We ran r²SCAN+rVV10 with HSE06 band edges on a F(Se) center in orthorhombic ordered Bi₂Se₁.₅S₁.₅ (Pmc2₁) (Wyckoff position 2a (0, 0.05, 0.71)) (remark: further charges may be stable) and found that its (+1/-1) CTL above the VBM is 1.61 eV and its (+1/-1) CTL below the CBM is 0.07 eV.
When the (101̄0) surface plane of hexagonal Y₃NiPt₂Zn₃ intermetallic (P6̄2m) (outermost layer Zn, subsurface YNiZn) is calculated with r²SCAN, the E_vac − EF is 3.81 eV.